Q: What does r2SCAN+D3(BJ) give for Hf3Se4Te2 (P-3m1)?
A: The lattice constant a is 3.821 Å, the lattice constant c is 19.25 Å, the density is 7.546 g/cm³ and the mean distance to the nearest neighbour is 2.714 Å.

Q: What does r²SCAN give for CaAg2Ge2 (I4/mmm) (on the lattice of CaNi2Ge2)?
A: The density of states within about 0.2 eV of the Fermi level is 0.226 states/eV per atom, the Drude plasma energy (mean over directions) is 6.135 eV, the Drude plasma energy (in the basal plane) is 5.747 eV, the Drude plasma energy (along c) is 6.846 eV, the resistivity times mean free path, ρλ (mean over directions) is 13.56 10⁻¹⁶ Ω m² and the resistivity times mean free path, ρλ (in the basal plane) is 15.45 10⁻¹⁶ Ω m².

Task: estimate the GGA-PBEsol result for Zr2Ag3 (P4/nmm) (remark: without LO-TO splitting).
Answer: highest zone-center phonon frequency 219 cm-1

Q: What does HSE give for Rb2FeBr4 (I4/mmm) (remark: not the ground state)?
A: The largest spin moment on one atom is 3.719 μB.